DFT results

Compound, Theory, Remark, Result
non-crystalline SiLaTiOx (Si:La:Ti = 56:30:14), r²SCAN, a learned potential made the glass, static dielectric constant 12.4
"non-crystalline Si₀.₁₃₃B₀.₄₆₇C₀.₄:H (25 at.% H, ρ = 1.457 g/cm³)", r2SCAN with HSE06's shift, a learned potential made the glass; this method failed a lab check: refractive index, refractive index at 633 nm 2.119
non-crystalline TiZnOx (Ti:Zn = 90:10), r2SCAN+rVV10, a learned potential made the glass, density 4.109 g/cm³; Young's modulus 120 GPa; mean coordination of the cations 5.63; mean bond length 1.946 Å; formation energy -3.17 eV/atom
"non-crystalline Al-Si-O-N (cation ratio Al:Si = 50:50, N/(N+O) = 0.38)", r²SCAN, a learned potential made the glass, static dielectric constant 7.49
amorphous Al36Hf35Zr29 oxide, r²SCAN, a learned potential made the glass, static dielectric constant 16.5
amorphous Si62Y22Al16 oxide, r2SCAN+rVV10, a learned potential made the glass, density 3.133 g/cm³; Young's modulus 88.2 GPa; mean coordination of the cations 4.65; mean bond length 1.874 Å; formation energy -3.19 eV/atom
"non-crystalline Ge–Te–Se (48 at.% Ge, 5 at.% Te and 47 at.% Se)", r2SCAN+rVV10, a learned potential made the glass, density 4.801 g/cm³; Young's modulus 28.4 GPa; mean coordination 2.96; mean bond length 2.499 Å; formation energy -0.113 eV/atom
"non-crystalline Ag–Ge–Sb–Se (10 at.% Ag, 13 at.% Ge, 21 at.% Sb and 56 at.% Se)", r2SCAN with HSE06's shift, a learned potential made the glass, refractive index at 1550 nm 3.155